Computed values

a-InGaZnO (In:Ga:Zn = 2:2:1), Ga atom (neighbours O at 1.89, 1.95, 2.04 and 2.04 Å; H at 1.58 Å; nearest metal Ga at 2.89 Å; 1.58 Å from the defect) at interstitial H (charge -1; as H on metal; nearest metals Ga at 1.6 Å, In at 2.7 Å, Zn at 2.8 Å, In at 3.1 Å and Ga at 3.5 Å) by r²SCAN ΔSCF (remark: not checked against measurements; a learned potential made the glass; usually not the lowest form at this charge; includes a lasting rearrangement of the glass; without the cell's charged background, about 0.2 eV higher per unit of positive charge) -> core-level Ga 2p binding-energy shift (relative to its element's mean in the defect-free film) -0.15 eV
glassy InGaZnO4, O atom (neighbours Ga at 1.86 Å (which has 5 O), Zn at 2.13 Å (5 O), In at 2.23 Å (6 O), In at 2.34 Å (6 O)), melt-quench model no. 6, without defects, 1 eV smearing, energy calibration from the experimental ZnO peak position by LAK with a full core hole on r²SCAN geometries (remark: such values missed their lab check; a learned potential made the glass) -> onset of the O K-edge absorption (where the cross-section reaches 0.25 Mb) 532.04 eV, centroid of the O K-edge absorption (over 528 to 548 eV) 538.54 eV, peak energy of the O K-edge absorption (1st of 3 peaks) 534.1 eV, peak energy of the O K-edge absorption (2nd of 3 peaks) 540.4 eV, peak energy of the O K-edge absorption (3rd of 3 peaks) 544.6 eV
gas-phase dissociative electron attachment e⁻ + SnMe2Br2 → SnMe2Br + Br⁻ by r²SCAN-D4//ωB97X-D3(BJ) (remark: not checked against measurements) -> thermochemical threshold energy at 0 K 0.12 eV
single zinc atom substituted into the tungsten lattice 2.2 Å beneath the (110) face by r²SCAN+rVV10 on rescaled rev-vdW-DF2 geometries (remark: the same calculation in rev-vdW-DF2 missed its lab check on pure metals) -> substitution energy (Zn taken from solid Zn, W returned to solid W) 1.29 eV, segregation energy (from the like site 4.4 Å deep, negative if this site is favored) 0.10 eV
OsTiP (No. 189), r2SCAN-relaxed structure by LAK -> ballistic conductance per area (across the (0001) plane) 0.697 ×10¹⁵ S/m², ballistic conductance per area (across the (10-10) plane) 0.327 ×10¹⁵ S/m², ballistic conductance per area (across the (11-20) plane) 0.321 ×10¹⁵ S/m², ballistic conductance per area (across the (10-11) plane) 0.609 ×10¹⁵ S/m²
zinc(II) oxide, Ru substitutional on Zn, charge +3, spin 1/2, about Cs symmetry, nucleus: O with 3 Zn at 1.96 to 1.99 Å and 1 Ru at 2.08 Å, 2.08 Å from the atom with the most spin by PBEsol on HSE06 geometries -> isotropic ¹⁷O hyperfine coupling a 1.94 MHz, axial ¹⁷O hyperfine coupling b (A∥ = a + 2b) -1.46 MHz, quadrupole coupling eQVzz/h of ¹⁷O -1.70 MHz, net spin on the atom (in its Voronoi cell) 0.007 electrons
bare Rh(111), reaction F* + H* → HF (ligand's removal by adsorbed hydrogen; following HF → F* + H*), 0.99 nm² cell by r²SCAN+rVV10 (remark: r2SCAN+rVV10's magnetism here may be an artefact) -> zero-point correction to the activation barrier -0.07 eV, zero-point correction to the reaction energy (to the separated products) 0.05 eV
molybdenum phosphide (No. 187), interstitial Co by r²SCAN -> Bader charge of Co -0.47 e, magnetic moment of Co 0.0 μB, relaxation volume 11.7 Å³, shortest Co-P distance 2.02 Å, shortest Co-Mo distance 2.54 Å